1. amorphous indium zinc oxide with an atomic In:Zn ratio of 1:3, O atom (of those within 4 Å) whose 1s level changes most at interstitial H (charge -1): r2SCAN ΔSCF (remark: not checked against measurements; a learned potential made the glass; without the cell's charged background, about 0.2 eV higher per unit of positive charge; some sites may ionize in a larger cell; some sites aren't minima in HSE06; some sites include a lasting rearrangement of the glass; most sites probably have a lower form) average O 1s chemical shift from the mean oxygen binding energy in the defect-free film (28 sites) -0.38 eV, ΔBE(O 1s) relative to the O mean in the defect-free film (min of 28 sites) -0.89 eV, O 1s core-level binding energy shift relative to the O average in the defect-free film (maximum over 28 sites) 0.59 eV, ΔBE(O 1s) vs. the defect-free film's O mean, avg. of the 7 sites bonded to 2 In + 2 Zn -0.41 eV, ΔBE(O 1s) vs. the defect-free film's O mean, avg. of the 13 sites bonded to 1 In + 3 Zn -0.29 eV, O 1s XPS binding-energy shift from the element's average in the defect-free film (mean over the 5 sites 4-fold coordinated by Zn) -0.40 eV